Calculated properties

| formula | symmetry | theory | remark | result |
|---|---|---|---|---|
| RbTiF5 | #74 | r2SCAN+U | - | magnetization M 0.0 Bohr magnetons per atom |
| Li2GeBr4 | #123 | HSE | - | theoretical E_gap 0.6 eV |
| Cs2VBr6 | #139 | r2SCAN+U+rVV10 | the magnetic order is undecided | magnetization M 0.1 Bohr magnetons per atom |
| KAgHgTeSe | #36 | r2SCAN+rVV10 | - | magnetization M 0.0 Bohr magnetons per atom |
| KLi3TiS4 | #215 | r2SCANh | - | magnetization M 0.0 Bohr magnetons per atom |
| Na2CuAu3 | R-3m | r²SCAN | - | mass density 10.39 g/cm³; energy relative to competing phases -11 meV per atom; cohesive energy (E_coh) 3.04 eV/atom; Fermi-level density of states 0.24 per eV per atom |
| KFeH3 | #194 | r²SCAN | - | E_form -0.1 eV/atom |
| Li5Fe2H13 | #148 | GGA-PBE | - | theoretical E_gap 0.4 eV |